Simulation summary

RPBE on rescaled r²SCAN geometries gives CoSi (P213) (remark: not checked against measurements) a bulk Sharvin conductance per unit area in the [100] direction at 300 K of 0.0754 ×10¹⁵ S/m².